Computed values

| formula | symmetry | system | functional | result |
|---|---|---|---|---|
| La4AuBr5 | C2/m | - | DFT-HSE06 | calculated band gap 0.00 eV |
| Ag2Ga2Te3S | C2 | Sn on Te's site | r²SCAN+rVV10, against HSE06's band edges | defect's acceptor level, above the valence-band top 0.95 eV; defect's deepest level, from the nearer band edge 0.49 eV |